DFT results

Titanium at an interstitial site in wurtzite GaN (P63mc, no. 186) (charge +2, spin 1, about C3v symmetry, nucleus: Ga with 4 N at 1.94 to 1.97 Å, 4.08 Å from the atom with the most spin, mean of 3 alike) was studied in HSE06, where its ⁶⁹Ga quadrupole coupling constant equals 13.3 MHz, its ηQ equals 0.08, its atomic spin population (Voronoi partitioning) equals 0.002 electrons, its s-orbital spin population in the atom's PAW sphere equals -0.001 electrons, its p-projected spin magnetization within the atom's PAW sphere equals -0.001 electrons and its d-orbital spin population in the atom's PAW sphere equals 0.002 electrons.